{"compound": "Ga3AlB2N6", "space_group": "Cm", "system": "at 12 GPa", "method": "GGA-PBEsol", "cell volume per atom [Å^3/atom]": 8.9}
{"compound": "Al5NP3As", "space_group": "Imm2, #44", "method": "r²SCAN", "cell volume per atom [Å^3/atom]": 18.4}